DFT results

With HSE06, we obtain for zinc indium selenide (ZnIn2Se4) (P-42m, no. 111) (+2% equibiaxial strain in (001)) a lowest optical phonon at the zone centre (negative if imaginary) of 58.31 cm⁻¹. Calculations on HgLi4P2 (R-3m, no. 166) with PBEsol yield a lowest optical phonon at the zone centre (negative if imaginary) of 32.57 cm⁻¹, a mean electronic relative permittivity of 7.111, a mean lattice thermal conductivity at 300 K of 4.538 W/(m K), a lattice thermal conductivity across the c axis at 300 K of 4.513 W/(m K), a lattice thermal conductivity along the c axis at 300 K of 4.589 W/(m K) and a mean lattice thermal conductivity at 300 K with a single isotope of each element of 4.600 W/(m K).